First-principles data

SnGa₇Ba₂ (space group C222), Cu-on-Ga substitution (site 3 of 5), 1/21 substitution by PBEsol → density of states within about 0.4 eV of the Fermi level 0.276 states/eV per atom
ZnAu₇ (space group Fm3̄m), In-on-Zn substitution, 1/4 substitution by HSEsol → density of states within about 0.4 eV of the Fermi level 0.259 states/eV per atom
Sn₃CuAu₂ (space group P312) by PBEsol → density of states within about 0.4 eV of the Fermi level 0.374 states/eV per atom
Y5Ge3 (space group P63/mcm) by LDA → density of states within about 0.4 eV of the Fermi level 0.655 states/eV per atom
NdGa6 (space group P4/nbm), neutral Ga vacancy (5-fold site), 28-atom cell by PBEsol → density of states within about 0.4 eV of the Fermi level 1.303 states/eV per atom, spin polarisation near the Fermi level 72.28 %, net spin moment of the cell 13.89 μB, largest spin moment on one atom 3.091 μB
Cu10Sn3 (space group P63/m), Sb substituting for Sn, 1 in 6 by optB86b-vdW → density of states within about 0.4 eV of the Fermi level 0.242 states/eV per atom
RhIr₂RuLa₆ (space group R3), Hf-on-La substitution (site 2 of 2), 1/18 substitution by PBEsol → density of states within about 0.4 eV of the Fermi level 0.587 states/eV per atom
FeSi (space group Pm3̄m), Sn-on-Fe substitution, 1/16 substitution by PBEsol → density of states within about 0.4 eV of the Fermi level 0.649 states/eV per atom, spin polarisation near the Fermi level 12.18 %, net spin moment of the cell 1.214 μB, largest spin moment on one atom 0.305 μB
SnAlRu₃Y (space group P6̄m2), Ga-on-Al substitution, 1/6 substitution by HSE06 → density of states within about 0.4 eV of the Fermi level 0.650 states/eV per atom
ZrSc₃ (space group C2/m), neutral missing Zr atom, supercell of 32 atoms by HSE03+SOC → density of states within about 0.4 eV of the Fermi level 1.318 states/eV per atom
PtSnS₂Te₂ (space group P3m1), Br-on-S substitution (site 1 of 2), 1/8 substitution by r²SCAN+rVV10 → density of states within about 0.4 eV of the Fermi level 0.336 states/eV per atom
TiZr₃N (space group R3̄m) by GAM → density of states within about 0.4 eV of the Fermi level 0.974 states/eV per atom
Al₂ZnCu₂ (space group P2/c), Mg-on-Zn substitution, 1/6 substitution by r2SCAN → density of states within about 0.4 eV of the Fermi level 0.228 states/eV per atom
TaW3S7Te (space group P3m1) by HSE03 → density of states within about 0.4 eV of the Fermi level 0.187 states/eV per atom
Ca3MnCo2Ru3P6 (space group F222) by r2SCAN → density of states within about 0.4 eV of the Fermi level 0.397 states/eV per atom
MgPd3In3 (space group R-3m), Ga substituting for In, 1 in 12 by r²SCAN+SOC → density of states within about 0.4 eV of the Fermi level 0.381 states/eV per atom